First-principles data

Task: estimate the optB88-vdW result for Sc2Li2STe3 (C2, #5) (remark: doubtful).
Answer: reciprocal of the direction-averaged inverse hole effective mass 2.268 m₀

Q: What does r2SCAN give for LuBaO6Cl (P312, #149)?
A: The reciprocal of the direction-averaged inverse hole effective mass is 3.671 m₀.

Q: What does r²SCAN+SOC give for In2Ag2S3Se (C2, #5)?
A: The reciprocal of the direction-averaged inverse hole effective mass is 0.308 m₀.

Task: estimate the r2SCAN result for Cs2H2S (C2/c, #15) (remark: doubtful).
Answer: reciprocal of the direction-averaged inverse hole effective mass 2.302 m₀

Q: What does HSE06 give for HfLiRbF6 (P312, #149) (remark: doubtful)?
A: The reciprocal of the direction-averaged inverse hole effective mass is 6.058 m₀.

Q: What does rVV10 give for B4PN3 (Imm2)?
A: The reciprocal of the direction-averaged inverse hole effective mass is 0.758 m₀ and the maximum zone-centre phonon frequency ω_max of the modelled cell is 1257 1/cm.

Task: estimate the r2SCAN result for ZnCd2Be2Te5 (R3m, #160).
Answer: reciprocal of the direction-averaged inverse hole effective mass 0.322 m₀

Task: estimate the MGGAC result for ZnAlSbS (R3m).
Answer: reciprocal of the direction-averaged inverse hole effective mass 0.296 m₀

Q: What does optPBE-vdW give for Li4Na2PSb (Pmm2, #25)?
A: The reciprocal of the direction-averaged inverse hole effective mass is 0.389 m₀, the G_VRH is 15.56 GPa, the Young's modulus E in the Hill approximation is 38.19 GPa, the Poisson's ratio (Voigt–Reuss–Hill average) is 0.227 and the polycrystalline longitudinal sound velocity is 4.413 km/s.

Task: estimate the PBEsol result for In4HgP4Se (R3m, #160) (remark: doubtful: the gap is so narrow that the bands may be inverted).
Answer: reciprocal of the direction-averaged inverse hole effective mass 0.074 m₀

Q: What does r2SCAN give for SnSr2 (Fm-3m, #225)?
A: The reciprocal of the direction-averaged inverse hole effective mass is 0.568 m₀.

Task: estimate the rMS-RPBEl result for CsZnTlCl4 (I4mm) (remark: doubtful).
Answer: reciprocal of the direction-averaged inverse hole effective mass 3.074 m₀